| crystal | system | method | remark | adsorption energy E_ads (negative = exothermic) [eV] |
|---|---|---|---|---|
| XeF2 adsorbed on hydroxylated α-cristobalite SiO2(101) with 4.9 single Si–OH groups per nm² | molecular adsorption, coverage 0.61 nm⁻² | RPBE-D3//r²SCAN+rVV10 | the same calculation in r2SCAN+rVV10 missed its lab check; at best metastable, as a reacted form is lower in r2SCAN+rVV10 | -0.44 |